DFT results

the aqueous equilibrium [Zr(OH)4(H2O)2] + C2H6O2 ⇌ [Zr(C2H5O2)(OH)3(H2O)] + 2 H2O, ligand, in any protonation state: ethylene glycol by ωB97M-V/SMD//B3LYP-D4 with 12 explicit outer waters plus a DLPNO-CCSD(T) correction found without them (remark: not checked against measurements, and ωB97M-V/SMD's mean absolute error on binding constants is 1.8 log units) → log_10 K (25 °C) 2.1
H⁺-consuming reaction of aqueous [MoO3(OH)]⁻ with Cl⁻ yielding [MoO3Cl]⁻ + H2O by ωB97M-V/SMD//B3LYP-D4 with no outer waters and a literature proton hydration energy (remark: not checked against measurements, and ωB97M-V/SMD's mean absolute error on binding constants is 8.1 log units) → log_10 K (25 °C) 4.9, standard reaction free energy ΔG° at 25 °C -27.9 kJ/mol
aqueous ligand exchange reaction [SiO(H2SiO4)(OH)2]²⁻ + H4SiO4 → [SiO(H2SiO4)(H3SiO4)(OH)]²⁻ + H2O, ligand, in any protonation state: silicate by LC-ωPBE-D3(BJ)/SMD//B3LYP-D4 with no outer waters (remark: not checked against measurements, and ωB97M-V/SMD's mean absolute error on binding constants is 8.1 log units) → log_10 K (25 °C) 7.6
aqueous ligand exchange reaction [TiOF2(OH)2]²⁻ + HF → [TiOF3(OH)]²⁻ + H2O by ωB97M-V/C-PCM//B3LYP-D4 with no outer waters (remark: not checked against measurements, and ωB97M-V/SMD's mean absolute error on binding constants is 8.1 log units) → log_10 K (25 °C) 13.1
substitution step from [CrO3(OH)]⁻ to [CrO2(O2)(OH)]⁻ in water (H2O2 consumed, H2O released), ligand, in any protonation state: peroxide by PBE0-D3(BJ)/SMD//B3LYP-D4 with no outer waters (remark: not checked against measurements, and ωB97M-V/SMD's mean absolute error on binding constants is 8.1 log units) → log_10 K (25 °C) 1.7
MoO2(OH)2(H2O) + HF = MoO2F(OH)(H2O)2 (aqueous) by ωB97M-V/SMD//B3LYP-D4 with no outer waters (remark: not checked against measurements, and ωB97M-V/SMD's mean absolute error on binding constants is 8.1 log units) → log_10 K (25 °C) 5.6, standard reaction free energy ΔG° at 25 °C -31.9 kJ/mol
aqueous equilibrium [MoO3(OH)]⁻ + C2H2O4 ⇌ [MoO2(C2O4)(OH)(H2O)]⁻, ligand, in any protonation state: oxalate by LC-ωPBE-D3(BJ)/SMD//B3LYP-D4 with no outer waters (remark: not checked against measurements, and ωB97M-V/SMD's mean absolute error on binding constants is 8.1 log units) → log_10 K (25 °C) 7.3
uptake of one C2H5NO2 molecule by [WO2(OH)2(H2O)2](aq) to produce [WO2(C2H4NO2)(OH)(H2O)](aq) with loss of 2 H2O, ligand, in any protonation state: acetohydroxamate by r²SCAN-D4/SMD//B3LYP-D4 with no outer waters (remark: not checked against measurements, and ωB97M-V/SMD's mean absolute error on binding constants is 8.1 log units) → log_10 K (25 °C) 7.7
conversion of [MoO2(C2H4NO2)(OH)(H2O)] to [MoO2(C2H4NO2)(C2H5NO2)(OH)] in water with uptake of C2H5NO2 and release of H2O, ligand, in any protonation state: glycinate by r²SCAN-D4/SMD//B3LYP-D4 with 12 explicit outer waters (remark: not checked against measurements, and ωB97M-V/SMD's mean absolute error on binding constants is 1.8 log units) → log_10 K (25 °C) 0.7
conversion of [Hf(OH)4(H2O)2] to [Hf(CH4N2O)(OH)4(H2O)] in water with uptake of CH4N2O and release of H2O, ligand, in any protonation state: urea by PBE0-D3(BJ)/SMD//B3LYP-D4 with no outer waters (remark: not checked against measurements, and ωB97M-V/SMD's mean absolute error on binding constants is 8.1 log units) → log_10 K (25 °C) 1.8
conversion of [MoO2(OH)2(H2O)] to [MoO2(C2H3O3)(OH)(H2O)] in water with uptake of C2H4O3 and release of H2O, ligand, in any protonation state: glycolate by LC-ωPBE-D3(BJ)/SMD//B3LYP-D4 with no outer waters (remark: not checked against measurements, and ωB97M-V/SMD's mean absolute error on binding constants is 8.1 log units) → log_10 K (25 °C) 2.0
[MoO3F(OH)]2- + HF = [MoO3F2(H2O)]2- (aqueous) by PBE0-D3(BJ)/SMD//B3LYP-D4 with no outer waters (remark: not checked against measurements, and ωB97M-V/SMD's mean absolute error on binding constants is 8.1 log units) → log_10 K (25 °C) 3.8
substitution step from [Ge(OH)5]⁻ to [Ge(H3SiO4)(OH)4]⁻ in water (H4SiO4 consumed, H2O released), ligand, in any protonation state: silicate by LC-ωPBE-D3(BJ)/SMD//B3LYP-D4 with no outer waters (remark: not checked against measurements, and ωB97M-V/SMD's mean absolute error on binding constants is 8.1 log units) → log_10 K (25 °C) 2.9
addition of H⁺ and Cl⁻ to neutral [Ti(OH)4(H2O)2] in water to form [TiCl(OH)3(H2O)2] with elimination of H2O by PBE0-D3(BJ)/SMD//B3LYP-D4 with no outer waters and a literature proton hydration energy (remark: not checked against measurements, and ωB97M-V/SMD's mean absolute error on binding constants is 8.1 log units) → log_10 K (25 °C) 11.6
the aqueous equilibrium [SiO2F(OH)]²⁻ + HF ⇌ [SiO2F2]²⁻ + H2O by ωB97M-V/SMD//B3LYP-D4 with no outer waters (remark: not checked against measurements, and ωB97M-V/SMD's mean absolute error on binding constants is 8.1 log units) → log_10 K (25 °C) 9.3, standard reaction free energy ΔG° at 25 °C -52.9 kJ/mol
[Hf(OH)2(H2O)6]²⁺ + C6H6O2 = [Hf(C6H5O2)(OH)(H2O)5]²⁺ + 2 H2O (aqueous), ligand, in any protonation state: catecholate by r²SCAN-D4/SMD//B3LYP-D4 with no outer waters (remark: not checked against measurements, and ωB97M-V/SMD's mean absolute error on binding constants is 8.1 log units) → log_10 K (25 °C) 2.4
substitution step from [MoF5(OH)]⁻ to [MoF6]⁻ in water (HF consumed, H2O released) by PBE0-D3(BJ)/SMD//B3LYP-D4 with no outer waters (remark: not checked against measurements, and ωB97M-V/SMD's mean absolute error on binding constants is 8.1 log units) → log_10 K (25 °C) 3.4
ligand exchange [VO2(H2O)4]⁺ + HF → [VOF(OH)(H2O)3]⁺ + H2O in water by r²SCAN-D4/SMD//B3LYP-D4 with 12 explicit outer waters (remark: not checked against measurements, and ωB97M-V/SMD's mean absolute error on binding constants is 1.8 log units) → log_10 K (25 °C) 0.9
substitution step from [Sb(OH)6]⁻ to [Sb(HO2)(OH)5]⁻ in water (H2O2 consumed, H2O released), ligand, in any protonation state: peroxide by DLPNO-CCSD(T)/CBS//B3LYP-D4 plus ωB97M-V/SMD solvation with no outer waters (remark: not checked against measurements, and ωB97M-V/SMD's mean absolute error on binding constants is 8.1 log units) → log_10 K (25 °C) -0.2
the aqueous equilibrium [NbO(OH)4(H2O)]⁻ + HF ⇌ [NbOF(OH)3(H2O)]⁻ + H2O by PBE0-D3(BJ)/SMD//B3LYP-D4 with no outer waters (remark: not checked against measurements, and ωB97M-V/SMD's mean absolute error on binding constants is 8.1 log units) → log_10 K (25 °C) 11.3
aqueous equilibrium [MoO3(OH)]⁻ + C2H4O3 ⇌ [MoO2(C2H2O3)(OH)(H2O)]⁻, ligand, in any protonation state: glycolate by PBE0-D3(BJ)/SMD//B3LYP-D4 with 12 explicit outer waters (remark: not checked against measurements, and ωB97M-V/SMD's mean absolute error on binding constants is 1.8 log units) → log_10 K (25 °C) 2.6
[Zr(OH)2(H2O)6]²⁺ + C2H4O2 ⇌ [Zr(C2H3O2)(OH)(H2O)6]²⁺ + H2O in water, ligand, in any protonation state: acetate by r²SCAN-D4/SMD//B3LYP-D4 with no outer waters (remark: not checked against measurements, and ωB97M-V/SMD's mean absolute error on binding constants is 8.1 log units) → log_10 K (25 °C) 1.5
the aqueous equilibrium [Ti(C2H4NO2)(OH)3(H2O)] + C2H5NO2 ⇌ [Ti(C2H4NO2)2(OH)2] + 2 H2O, ligand, in any protonation state: glycinate by ωB97M-V/SMD//B3LYP-D4 with no outer waters (remark: not checked against measurements, and ωB97M-V/SMD's mean absolute error on binding constants is 8.1 log units) → log_10 K (25 °C) 3.6, standard reaction free energy ΔG° at 25 °C -20.3 kJ/mol
substitution step from [AsO2(OH)2]⁻ to [As(C4H3O6)(OH)3]⁻ in water (C4H6O6 consumed, H2O released), ligand, in any protonation state: L-tartrate by ωB97M-V/SMD//B3LYP-D4 with 12 explicit outer waters plus a DLPNO-CCSD(T) correction found without them (remark: not checked against measurements, and ωB97M-V/SMD's mean absolute error on binding constants is 1.8 log units) → log_10 K (25 °C) -5.3